HfSi3C4 (R3m) by GFN1-xTB (tight binding) (remark: doubtful) => harmonic mean of the directional hole effective masses 2.414 m_e
YB3O6 (Ibam), +2.4% biaxial strain in the (100) plane, other dimensions held by r²SCAN => harmonic mean of the directional hole effective masses 2.225 m_e, energy relative to the unstrained structure 15.39 meV per atom, average in-plane stress (tensile positive) 9.845 GPa
InGaO3 (R3c) by GGA-PBE => harmonic mean of the directional hole effective masses 1.570 m_e
AuCu7O4 (P2/m) by r²SCAN => harmonic mean of the directional hole effective masses 0.409 m_e